Computed values

Crystal & Space group & Case & Method & Result \\
\hline
Pd$_{4}$CuGaP & No. 123 & - & HSE06 hybrid DFT & lowest zone-center optical phonon frequency (negative if imaginary) 79.89 1/cm \\
Nb$_{4}$AuC$_{2}$S & No. 187 & - & DFT (PBEsol) & lowest zone-center optical phonon frequency (negative if imaginary) 82.05 1/cm; basal-plane resistivity due to electron-phonon scattering at 300 K 29.57 μΩ-cm; ρ$_{c}$ (phonon-limited, 300 K) 76.52 μΩ-cm; electron-phonon coupling constant λ 0.480; electronic mean free path ℓ at 300 K 4.651 nm \\
Ti$_{2}$Ag & No. 139 & -2% uniaxial strain along [100] & MACE-MPA-0 (machine-learned potential) & lowest zone-center optical phonon frequency (negative if imaginary) 110.8 1/cm \\
Y3AuZn2 & P4/mmm & - & HISS & lowest zone-center optical phonon frequency (negative if imaginary) 66.26 1/cm \\
MgCd3S2Se2 & R3m & - & MACE-MPA-0 (machine-learned potential) & lowest zone-center optical phonon frequency (negative if imaginary) 43.03 1/cm \\
La$_{3}$CoSn & No. 221 & +1.6% biaxial strain in the (111) plane, other dimensions held & DFT (PBEsol) & lowest zone-center optical phonon frequency (negative if imaginary) 58.38 1/cm \\
Ta3In & P4/mmm & +1.2% biaxial strain in the (100) plane & DFT (PBEsol) & lowest zone-center optical phonon frequency (negative if imaginary) 105.8 1/cm \\
Cd$_{5}$Ag & No. 187 & - & PET-OMAD-S (machine-learned potential) & lowest zone-center optical phonon frequency (negative if imaginary) 28.09 1/cm \\